1. cubic BaSnO3 (space group Pm-3m): G₀W₀@r2SCAN calculated target G0W0 bandgap for the scissors-shifted spectrum 2.97 eV, calculated G0W0 band gap 2.97 eV [lab value: band gap = 3.0 eV (cubic perovskite, indirect, approximate)]
2. MgTi₂Rh₂Sn₂ (space group I4̄2d), gap: G0W0, wavelength: 589, thickness: 30: G₀W₀@r2SCAN calculated target G0W0 bandgap for the scissors-shifted spectrum 1.01 eV
3. AgMgF5 (space group C2/c), gap: G0W0, wavelength: 589, thickness: 500: G₀W₀@r2SCAN calculated target G0W0 bandgap for the scissors-shifted spectrum 4.70 eV
4. InSn₂F₅ (space group P1̄), gap: G0W0, wavelength: 589, thickness: 500: G₀W₀@r2SCAN calculated target G0W0 bandgap for the scissors-shifted spectrum 4.76 eV